Calculated properties

r2SCAN run on orthorhombic As2Se5 in Fdd2, no. 43 finished: shear modulus μ = 5 GPa, modulus of elasticity in tension = 11 GPa
r2SCAN run on cubic Cr3RhN in Pm-3m, no. 221 finished: formation enthalpy = -0.34 eV/atom
r2SCAN run on tetragonal Zr4TiN5 in I4/m, no. 87, neutral nitrogen vacancy (V_{N}), N-rich finished: defect formation energy = 3.28 eV
r2SCAN run on Ca8Nb8O24N in Pm, no spin finished: formation enthalpy = -3.01 eV/atom
r2SCAN+rVV10 run on rhombohedral CuSnPTe(01-12) slab in R3m, no. 160 finished: surface energy σ = 0.52 J/m²
r2SCAN+U+rVV10 run on cubic Cu2CoO4(110) slab in Fd-3m, no. 227 finished: surface energy σ = 1.55 J/m²
r2SCAN+rVV10 run on rhombohedral PdAl finished: formation enthalpy = -0.91 eV/atom [experimental value: PdAl (phase not stated): formation enthalpy -180 kJ/mol]
r2SCAN run on hexagonal Zr5CuPb3(0001) slab in P63/mcm, no. 193 finished: surface energy σ = 1.44 J/m²